DFT results

| compound | case | functional | remark | result |
|---|---|---|---|---|
| hydroxylated monoclinic ZrO2(-111), with 4.5 bridging OH per nm² | reaction O-H* + Hf(MeCp)2Me(OMe) → O-Hf(MeCp)2Me* + MeOH (Hf(MeCp)2Me(OMe) = methoxo(methyl)bis(methylcyclopentadienyl)hafnium), 1.33 nm² cell | r2SCAN+rVV10 | - | d$_{TS}$(H–O) of the bond formed in the reaction 1.17 angstrom; d$_{TS}$(Hf–O) of the bond formed in the reaction 2.08 angstrom; d$_{TS}$(O–H) of the bond cleaved in the reaction 1.24 angstrom; d$_{TS}$(Hf–O) of the bond cleaved in the reaction 2.47 angstrom; minimum possible magnitude of the transition state's imaginary frequency 748 1/cm; zero-point energy correction to the transition-state energy relative to the separated reactants -0.03 eV |
| amorphous Ta2O5 with 4.7 OH per nm², carrying the product of O-H* + Ru(tmm)(CO)3 → O-Ru(CO)3(tmm·H)* | reaction Ru(CO)3(tmm·H)* + H2 → RuH(CO)3(tmm·H)* + H* (with that H on an atom that held the fragment, and then RuC7H8O3 leaves to the gas), 1.27 nm² cell | r2SCAN+rVV10 | one patch of a glass that a learned potential made; the slab has a lower form | d$_{TS}$(H–O) of the bond formed in the reaction 2.53 angstrom; d$_{TS}$(Ru–H) of the bond formed in the reaction 2.49 angstrom; H-H distance at the transition state, for a bond that the reaction breaks 0.75 angstrom; minimum possible magnitude of the transition state's imaginary frequency 202 1/cm; zero-point energy correction to the transition-state energy relative to the separated reactants 0.09 eV |
| α-cristobalite SiO2(101) with 4.9 OCH3 per nm² | reaction aniline → C6H6N(CH3)* + H* (in which the surface's O-C bond parts, with what it took from the surface in brackets), 1.63 nm² cell | r2SCAN+rVV10 | - | d$_{TS}$(H–O) of the bond formed in the reaction 1.59 angstrom; d$_{TS}$(N–C) of the bond formed in the reaction 2.28 angstrom; d$_{TS}$(O–C) of the bond cleaved in the reaction 2.21 angstrom; minimum possible magnitude of the transition state's imaginary frequency 501 1/cm |
| amorphous Al2O3 with 7.2 OH per nm² | reaction OH* + nPrCOOH → C4H7O2* + H2O (nPrCOOH = butanoic acid), 1.11 nm² cell | r2SCAN+rVV10 | one patch of a glass that a learned potential made; the slab has a lower form | d$_{TS}$(H–O) of the bond formed in the reaction 1.52 angstrom; d$_{TS}$(Al–O) of the bond formed in the reaction 2.65 angstrom; d$_{TS}$(O–H) of the bond cleaved in the reaction 1.03 angstrom; d$_{TS}$(Al–O) of the bond cleaved in the reaction 1.76 angstrom; minimum possible magnitude of the transition state's imaginary frequency 75 1/cm |